Calculated properties

At the r2SCAN level, an In atom (bonded to 6 O; 2.60 Å from the defect) at interstitial H (charge -1; as a hydroxyl; nearest metals In at 2.5 Å, Zn at 2.5 Å, In at 2.6 Å, In at 2.6 Å and Zn at 2.7 Å) in amorphous In-Ga-Zn oxide (In:Ga:Zn = 2:1:1) (remark: not checked against measurements; a learned potential made the glass; metals trap two of the electrons, and in HSE06 such forms are almost never as stable as charge +1; without the cell's charged background, about 0.2 eV higher per unit of positive charge; with the core hole its sign may differ) shows an initial-state In 1s core-level shift (CLS) from the mean In binding energy in the defect-free film of -0.21 eV and an In 1s binding energy shift without final-state effects, relative to the same atom in the absence of the defect of 0.10 eV. According to optB88-vdW//rev-vdW-DF2, the reaction Ru(C6H6)(chd)* → Ru(cyclo[CH2CHCHCHCHCH])(C6H6)* + H* on Ru(0001) precovered with 3.8 NH per nm² (1.59 nm² cell, chd: 1,3-cyclohexadiene) (remark: the same calculation in rev-vdW-DF2 missed its lab check on clean surfaces' barriers; any barrier to entering the layer is left out) has a transition-state energy relative to the gas-phase reactant of -0.02 eV. At the r2SCAN ΔSCF on r2SCAN+rVV10 geometries level, a surface Co atom (bonded to 7 Si, and to C of the adsorbate; 0.5 Å below the adsorbate-free surface's top heavy atom) beside reacted CF2 (split into CF (on Co and Si) and F (on Si)) on Si-terminated bare CoSi2(111) surface (outermost trilayer Si-Co-Si) (areal coverage of 0.91 per square nanometer) (remark: its lab check passed, but had no case like this; other products may be lower) shows a Co 2p3/2 BE shift from the substrate signal of -0.22 eV, an initial-state term of ΔEB(Co 2p3/2) relative to the substrate line of -0.01 eV and a final-state contribution to the Co 2p3/2 core-level shift relative to the substrate peak of -0.21 eV. At the optB86b-vdW level, a 3-layer stack of MoSi2N4 in AbBcBbA CaAbAaC AcCbCcA stacking (sites lettered from the bottom, anions in capitals) (remark: not checked against measurements) shows an Ev vs. top-surface vacuum level of -5.478 eV and a CBM vs. vacuum (top surface) of -3.928 eV. At the r2SCAN+rVV10 level, an N atom (in C3H9HfNO; bonded to 2 C and Hf) of the adsorbed product of the step (O)2Hf(NEtMe)2* + H2O → (O)2Hf(NEtMe)(OH)* + HNEtMe (earlier: Hf(NEtMe)4 binds at O-H and loses NEtMe as HNEtMe, then the grafted group loses NEtMe as HNEtMe to another O-H) on hydroxylated (-111) face of monoclinic-phase HfO2 bearing 2.3 terminal and 2.3 bridging OH groups per square nanometer (areal coverage of 0.76 per square nanometer) (remark: the product may have lower forms) shows a d(N–C) of 1.45 angstrom, a d(N–Hf) of 2.02 angstrom and a z − z(top heavy atom of the adsorbate-free surface) of 2.4 angstrom. At the LAK ΔSCF on r2SCAN geometries level, a Ga atom (neighbours O at 1.88, 1.92, 2.00 and 2.01 Å; H at 1.68 Å; nearest metal Zn at 2.77 Å; 1.68 Å from the defect) at interstitial H (charge -1; as H on metal; nearest metals Ga at 1.7 Å, Zn at 1.8 Å, Ga at 3.1 Å, In at 3.4 Å and In at 3.5 Å) in low-density non-crystalline InGaZnO4 (mass density 4.75 g/cm³) (remark: not checked against measurements; a learned potential made the glass; usually not the lowest form at this charge; without the cell's charged background, about 0.2 eV higher per unit of positive charge) shows a Ga 2p core-level shift (CLS) from the mean Ga binding energy in the pristine film of -0.31 eV. According to LDA, GaN in the flat-layer P6_3/mmc-type hexagonal structure (planarity imposed), with Zn on 6.25% and Mo on 2.08% of cation sites (fully relaxed, single Ga44Zn3MoN48 SQS) (remark: not checked against measurements) has an energy relative to the wurtzite phase of 423.0 meV per formula unit. At the transition-state theory on optB88-vdW//r2SCAN+rVV10 level, the reaction O-H* + Ru(EtCp)(NC4H4) → O-Ru(NC4H4)* + EtCpH (Ru(EtCp)(NC4H4) = (ethylcyclopentadienyl)(pyrrolyl)ruthenium) on methylated amorphous SiO2 (a model of SiOCH), with 2.8 Si-CH3 and 1.4 OH per nm² (1.45 nm² cell, gas at 10 Pa) (remark: r2SCAN+rVV10 missed its lab check on sticking probabilities; a lower path may exist; one patch of a glass that a learned potential made; the product can fall back, so it assumes a further step that takes 1 s; the slab may have a lower form; with estimated vibrations) shows a lg(r_net / s⁻¹) per site, competing pathways excluded, T = 150 °C of -16.5, a lg(r_net / s⁻¹) per site, competing pathways excluded, T = 250 °C of -15.9, a lg(r_net / s⁻¹) per site, competing pathways excluded, T = 350 °C of -13.4 and a lg(r_net / s⁻¹) per site, competing pathways excluded, T = 450 °C of -11.3.